First-principles data

Ta₃Al₂ intermetallic in Cmmm, No. 65, compare: mixture; RPBE; band gap in RPBE: 0.00 eV
rock-salt ZrN in Fm-3m, compare: structure; RPBE; band gap in RPBE: 0.00 eV [measured: band gap = 0 eV (NaCl type, a metal, no gap)]
NbAsO₅ in P-1, No. 2, compare: structure; RPBE; band gap in RPBE: 1.81 eV